Simulation summary

According to r2SCAN, Ti5VC6 (C2/m) has an interband ε2 (3 eV) of 18 and an interband ε2 (5 eV) of 11.